DFT results

Within DFT (r2SCAN), Ca2Pd2Sn3Ge (calcium palladium tin germanide) (space group Cm) is found to have a mean distance from Sn to its 12 nearest neighbours of 3.190 Å and a mean distance from Ge to its 12 nearest neighbours of 3.135 Å.

the Cd-Ir-Al-Sn compound Cd2Ir2Al3Sn (space group Cm) was studied in DFT (r2SCAN), where its mean distance from Sn to its 12 nearest neighbours equals 3.058 Å and its mean distance from Al to its 12 nearest neighbours equals 2.944 Å.

Nb8SnAu3C4 (niobium tin gold carbide) (space group Imm2) was studied in DFT (r2SCAN), where its mean distance from Sn to its 12 nearest neighbours equals 3.081 Å.